Calculated properties

rhombohedral KHBr2 [R-3m]
functional: HSE06
volume per atom: 37 A^3/atom

tetragonal PtMgSrGe2 [I-4m2], +0.75% biaxial strain in the (001) plane
functional: BEEF-vdW
volume per atom: 22 A^3/atom